1. bare TiN(100) versus amorphous Al₂O₃ with 7.2 OH per nm², initial uptake of tetrakis(dimethylamido)molybdenum after the inhibitor aniline (100 Pa; a layer with a one-molecule gap in each cell wherever it stays), under 10 Pa of precursor: transition-state theory on r2SCAN+rVV10 (no better than guessing on published processes) (remark: this method missed its lab check on sticking probabilities; first steps on ideal surfaces, not a film's selectivity; one patch of a glass that a learned potential made; the slab has a lower form; this approach missed its lab check on selectivity; uptake on TiN(100) is rough) log10 of the uptake rate on TiN(100) over that on Al₂O₃ at 150 °C -22.1